Simulation summary

Q: What does DD-PBE0 on HSE06 geometries give for the complex formed by Ga at the Sn position and Al at the Sn position (Ga_Sn–Al_Sn) in rutile SnO2 in P42/mnm (charge -1, spin 1/2, about Cs symmetry, nucleus: Sn with 6 O at 2.05 to 2.09 Å, 4.79 Å from the atom with the most spin, mean of 2 alike) (remark: the isotropic part lacks core polarization)?
A: The a_iso(¹¹⁹Sn) is 8.91 MHz and the anisotropic ¹¹⁹Sn hyperfine coupling constant b (A∥ = a + 2b) is -0.78 MHz.